Calculations on a two-dimensional crystal of Se$_3$V$_2$ [C2/m, monoclinic] (1 layer) with rVV10 yield a work function φ of 5.11 eV.
Calculations on neutral He at an interstitial site (He$_{i}$) in Ag$_9$GaIn$_2$ [P4/mmm, tetragonal] (24-atom cell) with r²SCAN yield a density of electronic states g(E) within roughly 0.4 eV on either side of the Fermi level of 0.286 states/eV per atom.
Calculations on Ir$_8$Ru(110) [I4/mmm, tetragonal] (5.7 Å film) with HSE06 (remark: doubtful: it includes the strain energy of another functional's geometry) yield an E$_{surf}$ of 3.36 J/m2.
Calculations on neutral B on the Ge site (B$_{Ge}$) in BGe$_2$Ir$_3$Sc$_3$ [P31m, trigonal] (27-atom cell, from the pure elements) with r²SCAN yield a defect formation energy of 1.07 eV.